Ti on Hf's site near the interface of amorphous HfO2 on amorphous SiO2, 0.4 Å into the amorphous HfO2 from interface 2, at a site bonded to 7 O | TASK (remark: one site in one model; the glass itself may hold the carrier; includes a wider rearrangement of the stack; not converged with the cell's size; the same calculation in HSE06 missed its lab check) | transition level above valence band of amorphous HfO2 (-3/-4) 4.65 eV
H interstitial near the amorphous HfO2/amorphous Al2O3 interface, 1.4 Å into the amorphous Al2O3 from interface 2, bonded to 1 O at charge +1, bonded to 2 Hf at charge -1 | r²SCAN (remark: one site in one model; a metastable level in HSE06; the H stays a proton, with its electrons on the stack's own atoms; not converged with the cell's size; its depth differs with its charge; the same calculation in HSE06 missed its lab check) | transition level above valence band of amorphous HfO2 (0/-1) 1.12 eV